DFT results

Ta3VMn2Os2 [I4mm]; MS-PBEl (remark: doubtful: it includes the strain energy of another functional's geometry); energy of mixing from Ta2MnOs and V2MnOs in the P4/mmm structure 22.43 meV/atom